CaLa$_{6}$In$_{5}$ (space group No. 71); r2SCAN; worst-axis ρ$_{0λ}$: 42.6 ×10⁻¹⁶ Ω m²
Sr$_{3}$SbP (space group No. 14); r2SCAN+rVV10; electron density-of-states effective mass: 0.29 m0; conduction-band effective DOS at room temperature: 4e+18 cm⁻³; energy separation to the next conduction band: 0.28 eV; effective mass (holes): 1.8 m0; hole density-of-states effective mass: 3.3 m0; effective valence band density of states (300 K): 1.5e+20 cm⁻³
Zr$_{4}$Fe$_{4}$Ge$_{7}$ (space group No. 139); r2SCAN; density of electronic states at ε$_{F}$: 0.45 per eV per atom
Sc2Fe3Ir (space group P63/mmc); r2SCAN; Bader volume averaged over Sc sites: 10.9 Å^3; Bader volume averaged over Fe sites: 15.0 Å^3; Bader volume averaged over Ir sites: 24.2 Å^3
AgBi$_{2}$O$_{4}$ (space group No. 130); r2SCAN; electron density-of-states effective mass: 6.6 m0; conduction-band effective DOS at room temperature: 4.3e+20 cm⁻³; CB1–CB2 separation within the CBM spin channel: 0.00 eV; effective mass (holes): 5.0 m0; hole density-of-states effective mass: 6.1 m0; effective valence band density of states (300 K): 3.8e+20 cm⁻³
CuTa$_{2}$F$_{12}$ (space group No. 2); r2SCAN+U+rVV10; calculated smallest direct band-gap energy E$_{g}$,dir: 3.21 eV; calculated band gap including spin-orbit coupling: 3.19 eV
Na$_{3}$CoSc$_{3}$O$_{8}$ (space group No. 166); r2SCAN+U; electron occupation of the 3d subshell per cobalt atom: 6.9; centroid of the occupied Co 3d PDOS (E$_{VBM}$ = 0): -3.22 eV; electron occupation of the 3d subshell per scandium atom: 1.2; centroid of the occupied Sc 3d PDOS (E$_{VBM}$ = 0): -2.30 eV; electron occupation of the 2p subshell per oxygen atom: 5.0; centroid of the occupied O 2p PDOS (E$_{VBM}$ = 0): -1.83 eV
YTaN$_{2}$ (space group No. 62); r2SCAN; second-order elastic constant C$_{11}$: 502 GPa; second-order elastic constant C$_{12}$: 114 GPa; second-order elastic constant C$_{13}$: 140 GPa; second-order elastic constant C$_{22}$: 386 GPa; second-order elastic constant C$_{23}$: 126 GPa; second-order elastic constant C$_{33}$: 445 GPa
Zr$_{2}$RhIn (space group No. 123); r2SCAN; net spin moment: 0.00 μB/atom
Ca$_{3}$Ga$_{4}$Ge$_{4}$ (space group No. 12); r2SCAN; imaginary dielectric function ε$_{2}$ (interband only) at 0.5 eV: 39; imaginary dielectric function ε$_{2}$ (interband only) at 0.75 eV: 20; imaginary dielectric function ε$_{2}$ (interband only) at 1 eV: 19; imaginary dielectric function ε$_{2}$ (interband only) at 1.25 eV: 14; imaginary dielectric function ε$_{2}$ (interband only) at 1.5 eV: 14; imaginary dielectric function ε$_{2}$ (interband only) at 2 eV: 20
C12H10CuIN4 (space group P-1); r2SCAN + spin-orbit coupling; hole-band spin splitting: 0.00 meV; VB spin-splitting coefficient α: 0.00 eV Å; spin splitting of the conduction band: 0.00 meV; SOC-induced spin-splitting parameter α (conduction band): 0.00 eV Å
Ti$_{2}$Pd$_{6}$Pt (space group No. 12); r2SCAN; smallest palladium–palladium separation d$_{min}$: 2.73 angstrom; d$_{NN}$(Ti–Pd): 2.73 angstrom; d$_{NN}$(Pd–Pt): 2.74 angstrom; d$_{NN}$(Ti–Pt): 2.74 angstrom
NH4LaCl4 (space group I41/a); HSE06; calculated E$_{g}$: 5.67 eV
Eu$_{2}$AlH$_{7}$ (space group No. 15); r2SCAN; m$_{e}$* at 19° from [101]: 0.50 m0; m$_{e}$* at 13° from [10$\bar{1}$]: 2.7 m0; electron effective mass along [010]: 5.5 m0
Tl5MnCl8 (space group Cmmm); r2SCAN+U+rVV10; electron density-of-states effective mass: 10 m0; conduction-band effective DOS at room temperature: 8.5e+20 cm⁻³; CB1–CB2 separation within the CBM spin channel: 2.57 eV; effective mass (holes): 0.80 m0; hole density-of-states effective mass: 1.6 m0; effective valence band density of states (300 K): 5.3e+19 cm⁻³
Tl3Y2BiS6 (space group C2/m); r2SCAN shifted to the HSE06 gap + spin-orbit coupling; calculated absorption threshold measured from the band-gap energy: 0.79 eV; optical absorption edge at 10 μm⁻¹ (direct transitions only): 2.24 eV; 589 nm absorption coefficient due to k-conserving transitions: 3.7 per μm; theoretical maximum power conversion efficiency of a 0.5 μm thick solar cell from direct absorption: 12.4 %
Sr5Ag2Au (space group I4/mcm); r2SCAN; calculated band gap including spin-orbit coupling: 0.00 eV
TaFe2Ir (space group P4/mmm); r2SCAN; intraband plasma frequency: 5.13 eV; root-mean-square Fermi velocity: 4.83 ×10⁵ m/s; electrical resistivity times electron MFP: 9.57 ×10⁻¹⁶ Ω m²; ħω_p,min: 5.07 eV; maximum Drude plasma frequency: 5.26 eV; ρ$_{0λ}$ along the best axis: 8.97 ×10⁻¹⁶ Ω m²
Na$_{2}$Nb$_{2}$O$_{5}$Cl$_{2}$ (space group No. 139); r2SCAN; m$_{e}$*: 0.45 m0
Sr$_{2}$Al$_{3}$ (space group No. 43); r2SCAN; Bader volume averaged over Sr sites: 21.9 Å^3; Bader volume averaged over Al sites: 32.0 Å^3
AmIBr (space group Pnma); r2SCAN+rVV10; d$_{NN}$(Am–Br): 3.09 angstrom; d$_{NN}$(Am–I): 3.44 angstrom
HgMnS$_{2}$ (space group No. 166); r2SCAN; abs(m$_{spin}$) on Mn (SOC): 3.10 μ_B
ordered Sr$_{3}$Mg$_{0.5}$Zn$_{0.5}$ (space group No. 139); r2SCAN; bulk modulus K: 16 GPa
CaTaSbO$_{6}$ (space group No. 163); HSE06; calculated E$_{g}$: 4.88 eV
Fr2RbTaPo4 (space group I-42m); r2SCAN+rVV10; m$_{e}$*: 0.89 m0
RbKCd2P2 (space group P-3m1); r2SCAN+rVV10; in-plane electron effective mass m*$_{ab}$: 0.070 m0; m$_{e}$* along c: 0.36 m0
SrAgBiTe$_{3}$ (space group No. 11); r2SCAN+rVV10; calculated smallest direct band-gap energy E$_{g}$,dir: 1.11 eV; calculated band gap including spin-orbit coupling: 0.29 eV
EuVSi$_{2}$O$_{7}$ (space group No. 5); r2SCAN+U; intraband plasma frequency: 0.33 eV; root-mean-square Fermi velocity: 0.56 ×10⁵ m/s; electrical resistivity times electron MFP: 270 ×10⁻¹⁶ Ω m²; ħω_p,min: 0.23 eV; maximum Drude plasma frequency: 0.47 eV; ρ$_{0λ}$ along the best axis: 142 ×10⁻¹⁶ Ω m²
La$_{3}$Ga$_{4}$Si$_{4}$ (space group No. 12); r2SCAN; wavelength at the reflectance minimum: 480 nm; reflectance R(λ$_{dip}$): 52 %
NaAgF$_{6}$ (space group No. 148); HSE06; calculated smallest direct band-gap energy E$_{g}$,dir: 3.68 eV; calculated band gap including spin-orbit coupling: 3.68 eV
SrZnF4 (space group I41/a); r2SCAN; hole eff. mass (ab plane): 12 m0; hole effective mass along c: 9.1 m0
Ra2ReF8 (space group C2/m); r2SCAN; m(Re): 1.46 μ_B